Crystal & Space group & Method & Computed band gap [eV] \\
\hline
Ba2Rh2Ga & R-3m & DFT-HSE06 & 0.00 \\